{"compound": "CaMg4Ag", "space_group": "Pmma", "method": "r2SCAN", "plasma frequency ω_p [eV]": 4.92, "r.m.s. Fermi speed [×10⁵ m/s]": 7.23, "ρλ [×10⁻¹⁶ Ω m²]": 15.8, "ħω_p,min [eV]": 3.72, "maximum Drude plasma frequency [eV]": 5.60, "resistivity × MFP along the best axis [×10⁻¹⁶ Ω m²]": 12.6}
{"compound": "Sr2Au6InGa", "space_group": "C2/m", "method": "r2SCAN", "plasma frequency ω_p [eV]": 4.12, "r.m.s. Fermi speed [×10⁵ m/s]": 6.37, "ρλ [×10⁻¹⁶ Ω m²]": 20.1, "ħω_p,min [eV]": 2.87, "maximum Drude plasma frequency [eV]": 4.87, "resistivity × MFP along the best axis [×10⁻¹⁶ Ω m²]": 15.1}
{"compound": "Sc3ZnAl3Si2", "space_group": "P-62m", "method": "r2SCAN", "plasma frequency ω_p [eV]": 3.38, "r.m.s. Fermi speed [×10⁵ m/s]": 3.74, "ρλ [×10⁻¹⁶ Ω m²]": 17.4, "ħω_p,min [eV]": 2.80, "maximum Drude plasma frequency [eV]": 3.64, "resistivity × MFP along the best axis [×10⁻¹⁶ Ω m²]": 15.4}
{"compound": "Ba2Cu2In", "space_group": "Cmmm", "method": "r2SCAN", "plasma frequency ω_p [eV]": 4.02, "r.m.s. Fermi speed [×10⁵ m/s]": 5.44, "ρλ [×10⁻¹⁶ Ω m²]": 17.5, "ħω_p,min [eV]": 3.26, "maximum Drude plasma frequency [eV]": 4.66, "resistivity × MFP along the best axis [×10⁻¹⁶ Ω m²]": 13.5}
{"compound": "Tl2MnSb2S6", "space_group": "C2/m", "method": "r²SCAN+rVV10", "plasma frequency ω_p [eV]": 1.82, "r.m.s. Fermi speed [×10⁵ m/s]": 2.75, "ρλ [×10⁻¹⁶ Ω m²]": 43.8, "ħω_p,min [eV]": 1.61, "maximum Drude plasma frequency [eV]": 2.05, "resistivity × MFP along the best axis [×10⁻¹⁶ Ω m²]": 35.9}
{"compound": "Sc2HfZr3N6", "space_group": "C2/m", "method": "r2SCAN", "plasma frequency ω_p [eV]": 6.33, "r.m.s. Fermi speed [×10⁵ m/s]": 8.32, "ρλ [×10⁻¹⁶ Ω m²]": 10.7, "ħω_p,min [eV]": 5.93, "maximum Drude plasma frequency [eV]": 6.56, "resistivity × MFP along the best axis [×10⁻¹⁶ Ω m²]": 10.1}
{"compound": "LaNi2GeP", "space_group": "P4/nmm", "method": "r2SCAN", "plasma frequency ω_p [eV]": 4.33, "r.m.s. Fermi speed [×10⁵ m/s]": 4.84, "ρλ [×10⁻¹⁶ Ω m²]": 13.6, "ħω_p,min [eV]": 3.64, "maximum Drude plasma frequency [eV]": 4.63, "resistivity × MFP along the best axis [×10⁻¹⁶ Ω m²]": 11.7}
{"compound": "BaMgCuAs2", "space_group": "I-4m2", "method": "r2SCAN", "plasma frequency ω_p [eV]": 3.23, "r.m.s. Fermi speed [×10⁵ m/s]": 4.49, "ρλ [×10⁻¹⁶ Ω m²]": 21.9, "ħω_p,min [eV]": 3.22, "maximum Drude plasma frequency [eV]": 3.24, "resistivity × MFP along the best axis [×10⁻¹⁶ Ω m²]": 21.1}
{"compound": "Y6Cu2Au", "space_group": "Immm", "method": "r2SCAN", "plasma frequency ω_p [eV]": 1.85, "r.m.s. Fermi speed [×10⁵ m/s]": 2.06, "ρλ [×10⁻¹⁶ Ω m²]": 32.2, "ħω_p,min [eV]": 1.56, "maximum Drude plasma frequency [eV]": 2.24, "resistivity × MFP along the best axis [×10⁻¹⁶ Ω m²]": 21.7}
{"compound": "Y2Mn4Co3C3", "space_group": "C2/c", "method": "r2SCAN", "plasma frequency ω_p [eV]": 1.26, "r.m.s. Fermi speed [×10⁵ m/s]": 1.41, "ρλ [×10⁻¹⁶ Ω m²]": 50.8, "ħω_p,min [eV]": 0.88, "maximum Drude plasma frequency [eV]": 1.54, "resistivity × MFP along the best axis [×10⁻¹⁶ Ω m²]": 38.3}
{"compound": "Ta5NbC6", "space_group": "C2/m", "method": "r2SCAN", "plasma frequency ω_p [eV]": 7.12, "r.m.s. Fermi speed [×10⁵ m/s]": 8.69, "ρλ [×10⁻¹⁶ Ω m²]": 8.70, "ħω_p,min [eV]": 7.01, "maximum Drude plasma frequency [eV]": 7.26, "resistivity × MFP along the best axis [×10⁻¹⁶ Ω m²]": 8.36}
{"compound": "tau-Ni20Al3B6", "method": "r2SCAN", "plasma frequency ω_p [eV]": 2.91, "r.m.s. Fermi speed [×10⁵ m/s]": 2.71, "ρλ [×10⁻¹⁶ Ω m²]": 17.0}
{"compound": "YCo4Ga8", "space_group": "I4/mmm", "method": "r2SCAN", "plasma frequency ω_p [eV]": 2.60, "r.m.s. Fermi speed [×10⁵ m/s]": 2.90, "ρλ [×10⁻¹⁶ Ω m²]": 22.6, "ħω_p,min [eV]": 2.40, "maximum Drude plasma frequency [eV]": 2.69, "resistivity × MFP along the best axis [×10⁻¹⁶ Ω m²]": 21.5}
{"compound": "TbIr2B2", "space_group": "Fddd", "method": "r2SCAN", "plasma frequency ω_p [eV]": 4.17, "r.m.s. Fermi speed [×10⁵ m/s]": 4.95, "ρλ [×10⁻¹⁶ Ω m²]": 15.2, "ħω_p,min [eV]": 3.50, "maximum Drude plasma frequency [eV]": 5.14, "resistivity × MFP along the best axis [×10⁻¹⁶ Ω m²]": 10.1}
{"compound": "Y2AuZn", "space_group": "Pm", "method": "r2SCAN", "plasma frequency ω_p [eV]": 3.21, "r.m.s. Fermi speed [×10⁵ m/s]": 3.72, "ρλ [×10⁻¹⁶ Ω m²]": 19.2, "ħω_p,min [eV]": 2.18, "maximum Drude plasma frequency [eV]": 4.17, "resistivity × MFP along the best axis [×10⁻¹⁶ Ω m²]": 11.9}
{"compound": "LaPt4Zn6", "space_group": "P-6m2", "method": "r2SCAN", "plasma frequency ω_p [eV]": 3.97, "r.m.s. Fermi speed [×10⁵ m/s]": 6.07, "ρλ [×10⁻¹⁶ Ω m²]": 19.7, "ħω_p,min [eV]": 2.94, "maximum Drude plasma frequency [eV]": 5.48, "resistivity × MFP along the best axis [×10⁻¹⁶ Ω m²]": 10.7}
{"compound": "Rh6IrCu", "space_group": "C2/m", "method": "r2SCAN", "plasma frequency ω_p [eV]": 4.52, "r.m.s. Fermi speed [×10⁵ m/s]": 3.24, "ρλ [×10⁻¹⁶ Ω m²]": 8.57, "ħω_p,min [eV]": 4.43, "maximum Drude plasma frequency [eV]": 4.69, "resistivity × MFP along the best axis [×10⁻¹⁶ Ω m²]": 8.21}
{"compound": "Mg2AgGa2", "space_group": "C2/m", "method": "r2SCAN", "plasma frequency ω_p [eV]": 6.43, "r.m.s. Fermi speed [×10⁵ m/s]": 10.6, "ρλ [×10⁻¹⁶ Ω m²]": 13.2, "ħω_p,min [eV]": 5.70, "maximum Drude plasma frequency [eV]": 7.33, "resistivity × MFP along the best axis [×10⁻¹⁶ Ω m²]": 10.8}
{"compound": "Ba4Pt2Au", "space_group": "I-42d", "method": "r2SCAN", "plasma frequency ω_p [eV]": 2.57, "r.m.s. Fermi speed [×10⁵ m/s]": 4.09, "ρλ [×10⁻¹⁶ Ω m²]": 33.6, "ħω_p,min [eV]": 2.51, "maximum Drude plasma frequency [eV]": 2.59, "resistivity × MFP along the best axis [×10⁻¹⁶ Ω m²]": 32.8}
{"compound": "PdPt5As", "space_group": "P4/mmm", "method": "r2SCAN", "plasma frequency ω_p [eV]": 5.66, "r.m.s. Fermi speed [×10⁵ m/s]": 5.06, "ρλ [×10⁻¹⁶ Ω m²]": 8.82, "ħω_p,min [eV]": 5.51, "maximum Drude plasma frequency [eV]": 5.73, "resistivity × MFP along the best axis [×10⁻¹⁶ Ω m²]": 8.70}
{"compound": "Sc3Ga2Ge3", "space_group": "I4cm", "method": "r2SCAN", "plasma frequency ω_p [eV]": 3.20, "r.m.s. Fermi speed [×10⁵ m/s]": 4.06, "ρλ [×10⁻¹⁶ Ω m²]": 20.7, "ħω_p,min [eV]": 2.81, "maximum Drude plasma frequency [eV]": 3.86, "resistivity × MFP along the best axis [×10⁻¹⁶ Ω m²]": 14.6}
{"compound": "Ag15Al4Sn", "space_group": "P4/mmm", "method": "r2SCAN", "plasma frequency ω_p [eV]": 7.20, "r.m.s. Fermi speed [×10⁵ m/s]": 10.8, "ρλ [×10⁻¹⁶ Ω m²]": 10.8, "ħω_p,min [eV]": 6.60, "maximum Drude plasma frequency [eV]": 7.49, "resistivity × MFP along the best axis [×10⁻¹⁶ Ω m²]": 10.0}
{"compound": "La2SnO2", "space_group": "I4/mmm", "method": "r2SCAN", "plasma frequency ω_p [eV]": 4.04, "r.m.s. Fermi speed [×10⁵ m/s]": 6.86, "ρλ [×10⁻¹⁶ Ω m²]": 26.9, "ħω_p,min [eV]": 0.59, "maximum Drude plasma frequency [eV]": 4.92, "resistivity × MFP along the best axis [×10⁻¹⁶ Ω m²]": 18.6}
{"compound": "Ca2ScIr4Ge3", "space_group": "P-4m2", "method": "r2SCAN", "plasma frequency ω_p [eV]": 3.24, "r.m.s. Fermi speed [×10⁵ m/s]": 4.36, "ρλ [×10⁻¹⁶ Ω m²]": 20.9, "ħω_p,min [eV]": 2.69, "maximum Drude plasma frequency [eV]": 3.49, "resistivity × MFP along the best axis [×10⁻¹⁶ Ω m²]": 17.7}